Task: estimate the PBEsol result for zb-AlN:Nd with Nd on 33.3% of cation sites (0 GPa, Al32Nd16N48 quasirandom supercell, single configuration) (remark: the same calculation in HSE06 missed its lab check; 4f levels left out).
Answer: computed band gap (counting any defect levels) 2.23 eV

Task: estimate the HSE06 ΔSCF on r2SCAN geometries result for Al on Si's site next to C on N's site in beta-Si3N4 in P63/m (charge 0, on the N site with 3 Si at 1.73 Å, atom: N with 2 Si at 1.66 to 1.68 Å and 1 Al at 1.82 Å, 1.8 Å from the defect) (remark: such values missed their lab check).
Answer: N 1s XPS chemical shift vs. the equivalent site in the defect-free crystal -1.00 eV and N 1s core-level binding energy shift relative to the average over N sites in the perfect crystal -0.90 eV